Calculated properties

| formula | system | method | remark | result |
|---|---|---|---|---|
| GaP(110) slab, otherwise clean | reaction AsH2C(CH3)3(g) + CH3* → AsHC(CH3)3* + CH4(g) (exchange with a surface group; the molecule's H atom bonds to the surface group's C atom, and the rest of the molecule stays on the surface) at a surface Ga atom, H on an adjacent P atom, 1.25 nm² surface cell | r2SCAN+rVV10 | its k-points omit Γ, so the gap may be too wide | lowest unoccupied eigenvalue of the final-state slab (E_vac = 0, any gas-phase product removed) -3.69 eV |
| β-phase Si3N4(0001) at coverages of 6.0 NH2 nm⁻² and 6.0 NH nm⁻² | reaction N-W(NtBu)2(NMe2)* + NH3 + NH3 → N-W(NtBu)2(NH2)* + HNMe2 + NH3 (co-reactant's ligand exchange; following N-H* + W(NtBu)2(NMe2)2 → N-W(NtBu)2(NMe2)* + HNMe2; the grafted W is bonded to one NH of the surface), A_cell = 1.50 nm² | HSE06-D3(BJ)//r2SCAN+rVV10 | - | lowest unoccupied eigenvalue of the final-state slab (E_vac = 0, any gas-phase product removed) -0.89 eV |
| a-SiO2 with 4.1 F atoms/nm² | etch step (*O)SiF3 + CHF3(g) → *OCHF2 + SiF4(g) (CHF3 breaking the last Si-O back bond; once the site has reacted with 2 HF), reaction site: Si, initial bonds to F: 1.56, 1.57 and 1.57 Å, to O: 1.60 Å, bond broken: 1.60 Å, cell area: 1.45 nm² | r2SCAN+rVV10 | one edge is a state of the slab's back; one patch of a glass that a learned potential made; one site of one small amorphous model; the surface is metastable, as it has a lower form | lowest unoccupied eigenvalue of the reacted slab, referenced to the vacuum level, with no gas-phase products present -1.93 eV |
| (110)-oriented silicon in which every top surface atom carries one H atom | etch step (*Si)(*SiH)2Si• + SF6(g) → (*Si)(*SiH)2SiF + SF5(g) (the dangling bond taking F from SF6), A_cell = 1.25 nm² | r2SCAN+rVV10 | its k-points omit Γ, so the gap may be too wide | lowest unoccupied eigenvalue of the reacted slab, referenced to the vacuum level, with no gas-phase products present -3.37 eV |
| (111)-oriented germanium in which every top surface atom carries one H atom | etch step (*Ge)SiH(OH)2 + HF(g) → *GeH + SiHF(OH)2(g) (HF breaking the last Si-Ge back bond), A_cell = 1.25 nm² | r2SCAN+rVV10 | its k-points omit Γ, so the gap may be too wide | lowest unoccupied eigenvalue of the reacted slab, referenced to the vacuum level, with no gas-phase products present -3.21 eV |
| hydroxylated α-Al2O3(0001), with 15.3 bridging OH per nm² | reaction O-H* + O-Al(NMe2)2* → (O)2Al(NMe2)* + HNMe2 (later ligand exchange; following O-H* + Al(NMe2)3 → O-Al(NMe2)2* + HNMe2; the grafted Al is bonded to one O and one OH of the surface), 1.37 nm² cell | HSE06-D3(BJ)//r2SCAN+rVV10 | - | lowest unoccupied eigenvalue of the final-state slab (E_vac = 0, any gas-phase product removed) -0.92 eV |